{"formula": "CoGaGe2", "sg": "Cmcm", "xc": "DFT-r2SCAN", "states at the Fermi level [per eV per atom]": 0.32}
{"formula": "VRu2Rh5", "sg": "Fmm2", "xc": "DFT-r2SCAN", "width of hyperbolic range [eV]": 0.00, "mean interband ε2 from 800 to 2500 nm": 89}
{"formula": "Gd2S3-type yttrium sesquioxide", "xc": "DFT-r2SCAN", "electron mass (along a) [m_e]": 0.68, "electron mass (along c) [m_e]": 0.68, "electron mass (along b) [m_e]": 0.73}
{"formula": "V2Te9", "sg": "C2/c, No. 15", "xc": "r2SCAN+rVV10", "hole mass (along [101]) [m_e]": 3.6, "hole mass (at 15° from [10−1]) [m_e]": 6.0, "hole mass (along b) [m_e]": 21}
{"formula": "Cu2LaSi2", "sg": "I4/mmm, No. 139", "xc": "DFT-r2SCAN", "unscreened plasma energy of free electrons [eV]": 5.02, "lowest plasmon [eV]": 14.90, "sunlight absorbed by an opaque piece [%]": 47, "daylight through a 10 nm film [%]": 27, "width of hyperbolic range [eV]": 0.00, "mean interband ε2 from 800 to 2500 nm": 17}
{"formula": "NiMgTb", "sg": "Cmcm, No. 63", "xc": "DFT-r2SCAN", "interband ε2 (0.5 eV)": 50, "interband ε2 (0.75 eV)": 32, "interband ε2 (1 eV)": 33, "interband ε2 (1.25 eV)": 35, "interband ε2 (1.5 eV)": 32, "interband ε2 (2 eV)": 20}
{"formula": "AgHf(BO3)2", "sg": "C2/c", "xc": "r2SCAN shifted to the HSE06 gap", "refractive index at 589 nm (at 24° from c)": 1.37, "refractive index at 589 nm (along b)": 2.35, "refractive index at 589 nm (at 43° from a)": 2.67}
{"formula": "VCo2Rh", "sg": "P4/mmm", "xc": "r2SCAN with spin–orbit coupling", "spin magnetisation [T]": 0.44}
{"formula": "Cs2LaU3O12", "sg": "R-3m", "xc": "DFT-HSE06", "computed gap of one spin [eV]": 3.88}
{"formula": "AuYSi", "sg": "Pmmm, No. 47", "xc": "DFT-r2SCAN", "resistivity times mean free path along worst axis [×10⁻¹⁶ Ω m²]": 30.2}
{"formula": "PdNb2Zr2", "sg": "I4/mmm, No. 139", "xc": "DFT-r2SCAN", "unscreened plasma energy of free electrons [eV]": 4.72, "least unscreened plasma energy over polarisations [eV]": 3.82, "lowest plasmon [eV]": 10.93, "plasmonic quality −ε1/ε2 at 633 nm": 0.27, "sunlight absorbed by an opaque piece [%]": 35, "daylight through a 10 nm film [%]": 18}
{"formula": "GaNi9Sr2", "sg": "Cmmm, No. 65", "xc": "DFT-r2SCAN", "elastic constant (C11) [GPa]": 181, "elastic constant (C12) [GPa]": 79.3, "elastic constant (C13) [GPa]": 94.2, "elastic constant (C22) [GPa]": 182, "elastic constant (C23) [GPa]": 85.3, "elastic constant (C33) [GPa]": 243}